DFT results

Sc3Ni8Ga in R3m was studied in r2SCAN, where its hyperbolic window width equals 0.00 eV and its mean imaginary dielectric constant ε₂ due to interband transitions at wavelengths of 800 to 2500 nm equals 47.